Simulation summary

CoPt$_3$ (R-3m) by r²SCAN -> DOS(E$_F$) 0.92 per eV per atom
CaEu(CN$_2$)Br$_2$ (Cm) by r²SCAN -> VB1–VB2 splitting in the spin channel of the VBM 0.00 eV
Ba$_2$GaZrTe$_5$ (Cmc2$_1$) by r2SCAN+rVV10 -> n(Ba 5p) per atom summed over filled states 6.0, centre of gravity of the occupied Ba 5p states with respect to the Fermi energy -14.22 eV, n(Ga 4s) per atom summed over filled states 1.3, centre of gravity of the occupied Ga 4s states with respect to the Fermi energy -7.46 eV, n(Ga 4p) per atom summed over filled states 1.9, n(Zr 4d) per atom summed over filled states 2.8
ScNiRhPd (Pmmm) by r²SCAN -> ε$_1$ at 633 nm 8.7, imaginary part of the dielectric function at 633 nm 21
TbPtSn (Pnma) by r²SCAN -> n(Tb 5d) per atom summed over filled states 2.1, centre of gravity of the occupied Tb 5d states with respect to the Fermi energy -2.63 eV, n(Pt 5d) per atom summed over filled states 9.0, centre of gravity of the occupied Pt 5d states with respect to the Fermi energy -3.60 eV, n(Sn 5s) per atom summed over filled states 1.3, centre of gravity of the occupied Sn 5s states with respect to the Fermi energy -8.03 eV
MgIr$_5$ (R32) by r²SCAN -> density of states at the Fermi level with spin-orbit coupling 1.16 per eV per atom, cohesive energy including spin-orbit coupling 5.71 eV atom⁻¹
1T-SnSe2 (P-3m1) by r2SCAN + SOC -> spin splitting ΔE$_{VB}$ 0.00 meV, valence-band spin-splitting coefficient α 0.00 eV Å, magnitude of the conduction-band spin splitting 0.00 meV, conduction-band spin-splitting coefficient α 0.00 eV Å
Sr4Ag3Ge (Pmm2) by r²SCAN -> plasma frequency 2.56 eV, √⟨v_F²⟩ 3.48 ×10⁵ m/s, product of resistivity and mean free path 29.5 ×10⁻¹⁶ Ω m², lowest plasma frequency ω$_p$ 2.04 eV, highest plasma frequency ω$_p$ in any direction 2.83 eV, ρ × λ (best axis) 25.2 ×10⁻¹⁶ Ω m²
Li$_2$CeMnCl$_8$ (P2/m) by r2SCAN+U+rVV10 shifted to the HSE06 gap -> n$_∞$ 1.92, high-frequency dielectric constant 3.67, n(589 nm) 1.83, Δn(λ → ∞) 0.182, Δn at 589 nm 0.364, threshold energy for direct absorption of 1 per micrometer 1.66 eV
Ti$_3$PdZn$_2$ (Pmmm) by r²SCAN -> closest Ti–Zn contact distance 2.78 angstrom, closest Ti–Pd contact distance 2.79 angstrom
Hf2Al (P63/mmc) by r²SCAN -> n(Hf 5d) per atom summed over filled states 3.1, centre of gravity of the occupied Hf 5d states with respect to the Fermi energy -1.67 eV, n(Al 3p) per atom summed over filled states 2.4, centre of gravity of the occupied Al 3p states with respect to the Fermi energy -2.39 eV
Mo$_2$Fe$_3$Si (P6$_3$/mmc) by r²SCAN (remark: metallic, and in good metals electrons carry most of the heat) -> Pugh ratio (K/G) 1.76, longitudinal speed of sound 6.73 km/s, v$_t$ 3.83 km/s, mean sound speed 4.26 km/s, Debye temp. 543 K, lower limit of lattice thermal conductivity 1.5 W/(m·K)
Mn$_3$SnO$_6$ (Pc) by r2SCAN+U -> elastic stiffness C46 -2.7 GPa
Rb2Na2PaSe4 (C2/m) by r2SCAN+rVV10 -> calculated energy gap 0.93 eV
Ni$_2$Fe$_3$V(PO$_4$)$_6$ (R3) by r2SCAN+U -> E$_{hull}$ 30 meV per atom, calculated density 3.53 g/cc
ThWB$_4$ (Cmmm) by r²SCAN -> interband contribution to ε$_2$ at 0.5 eV 38, interband contribution to ε$_2$ at 0.75 eV 24, interband contribution to ε$_2$ at 1 eV 16, interband contribution to ε$_2$ at 1.25 eV 18, interband contribution to ε$_2$ at 1.5 eV 22, interband contribution to ε$_2$ at 2 eV 16
Ag$_8$OF$_6$ (R-3) by r²SCAN -> n(Ag 4d) per atom summed over filled states 9.8, centre of gravity of the occupied Ag 4d states with respect to the Fermi energy -2.45 eV, n(O 2p) per atom summed over filled states 5.0, centre of gravity of the occupied O 2p states with respect to the Fermi energy -3.67 eV, n(F 2p) per atom summed over filled states 5.7, centre of gravity of the occupied F 2p states with respect to the Fermi energy -4.16 eV
V$_2$RhIr$_5$ (Amm2) by r²SCAN -> V/N 13.7 Å^3/atom
BaNiGe3 (Cmcm) by r²SCAN -> interband contribution to ε$_2$ at 0.5 eV 64, interband contribution to ε$_2$ at 0.75 eV 44, interband contribution to ε$_2$ at 1 eV 33, interband contribution to ε$_2$ at 1.25 eV 30, interband contribution to ε$_2$ at 1.5 eV 25, interband contribution to ε$_2$ at 2 eV 17
V$_2$Pd$_9$Au (P4/mmm) by r²SCAN -> zz component of the V electric-field-gradient tensor in its principal axis system -1.15 ×10²¹ V/m², EFG asymmetry (V) 0.00, magnitude of the V quadrupole coupling constant 1.44 MHz, highest nuclear quadrupole resonance frequency of vanadium 0.309 MHz
Ni$_8$Rh$_2$Sn (C2/m) by r²SCAN -> formation energy from the elements -0.01 eV atom⁻¹
TlNpTiO6 (P312) by r²SCAN -> closest Ti–O contact distance 1.97 angstrom, closest Np–O contact distance 2.01 angstrom, closest Tl–O contact distance 2.84 angstrom
Ce$_2$Ti$_2$O$_7$ pyrochlore by r2SCAN+U shifted to the HSE06 gap -> coefficient of direct absorption for 589 nm light 0.00 per μm, ideal PCE at 0.5 μm absorber thickness (direct transitions only) 12.2 %
YMnSiN (P4/nmm) by r²SCAN -> closest Si–N contact distance 1.76 angstrom, closest Y–N contact distance 2.30 angstrom, closest Mn–Si contact distance 2.35 angstrom